Al6AsSb5 (space group #5), P_Sb defect (site 2 of 3), substituted fraction x = 1/20 | DFT (LDA) (remark: doubtful: it includes the strain energy of another functional's geometry) | substitutional energy: -0.6 eV
V7Mo (space group #166), Fe_Mo defect, substituted fraction x = 1/4 | DFT-PBEsol | substitutional energy: -0.4 eV
Ti2C (dititanium carbide) (space group #141), vanadium substitutional on Ti, substituted fraction x = 1/16 | hybrid DFT (HSE06) | substitutional energy: 0.5 eV
TiAl3-type Pd3In (space group #139), Ag_In defect, substituted fraction x = 1/8 | hybrid DFT (HSE06) | substitutional energy: 2.2 eV
Bi3InSe6 (space group Cm), Ti substituting for Bi (site 2 of 3), 1 in 9 | HSE06+D3(BJ) (remark: doubtful: it includes the strain energy of another functional's geometry) | substitutional energy: -2.0 eV
A15 triniobium aluminide (space group #223), Re_Nb defect, substituted fraction x = 1/24 | r2SCAN+rVV10 | substitutional energy: -0.3 eV
CaMgY2 (space group #99), Zr_Ca defect, substituted fraction x = 1/8 | PET-OMAD-S (machine-learned potential) | substitutional energy: 0.8 eV
L12 NbRu3 (space group #221), Pd_Nb defect, substituted fraction x = 1/8 | AM05 (remark: doubtful: it includes the strain energy of another functional's geometry) | substitutional energy: 1.7 eV